First-principles data

We ran r²SCAN on ZrSr2O4 (Pbca) and found that its mean atomic volume is 15 A^3/atom.

When TaTi2O6 (P-421m) is calculated with r²SCAN+U, the mean atomic volume is 11 A^3/atom.

When IrY2Ge (P21/m) is calculated with r²SCAN, the mean atomic volume is 22 A^3/atom.

We ran r²SCAN on TiMo4Ga2 (Pmmm) and found that its mean atomic volume is 15 A^3/atom.

When Co5Mo4LiGe5 (I-4) is calculated with r²SCAN+rVV10, the mean atomic volume is 14 A^3/atom.

When Ag2HfVO5 (Pna21) is calculated with r²SCAN+U, the mean atomic volume is 13 A^3/atom.

When In2PbTe4 (P4/nbm) is calculated with r²SCAN+rVV10, the mean atomic volume is 34 A^3/atom.

When AuGeAs (Cc) (NM calculation) is calculated with r²SCAN+rVV10, the mean atomic volume is 21 A^3/atom.

When Sc2NbO5 (P21/c) is calculated with r²SCAN, the mean atomic volume is 12 A^3/atom.

We ran r²SCAN+rVV10 on TaAuSe (P2/m) and found that its mean atomic volume is 19 A^3/atom.

We ran r²SCAN+U on HfMnLaO5 (Pna21) and found that its mean atomic volume is 13 A^3/atom.

When Ge2S4F (C2) is calculated with r²SCAN+rVV10, the mean atomic volume is 22 A^3/atom.

We ran r²SCAN on CrY6Te2 (P-62m) and found that its mean atomic volume is 28 A^3/atom.

When Pd2BaS4 (P21/m) is calculated with r²SCAN, the mean atomic volume is 22 A^3/atom.

When In2SiO3 (Pnma) is calculated with r²SCAN, the mean atomic volume is 19 A^3/atom.

We ran GGA-PBEsol on Au3Ir2 (P4/nmm) and found that its mean atomic volume is 16 A^3/atom.

We ran r²SCAN on Ga2PdO3 (C2/m) and found that its mean atomic volume is 11 A^3/atom.

When Ta2BeO6 (R32) is calculated with r²SCAN, the mean atomic volume is 11 A^3/atom.

We ran r²SCAN+rVV10 on In2TeSe5 (P1) and found that its mean atomic volume is 28 A^3/atom.

When CsK4BaMg8Ga8(NO)F48·2H2O (P1) is calculated with r²SCAN, the mean atomic volume is 14 A^3/atom.

When SnMoBa2As4 (P21/m) is calculated with r²SCAN, the mean atomic volume is 31 A^3/atom.

When LiSi2B (P42/nmc) is calculated with r²SCAN, the mean atomic volume is 13 A^3/atom.

We ran r²SCAN on Ga2Nb3LaB4 (Pmmm) and found that its mean atomic volume is 14 A^3/atom.

When Mn2C (Pnnm) is calculated with GGA-PBEsol, the mean atomic volume is 9 A^3/atom.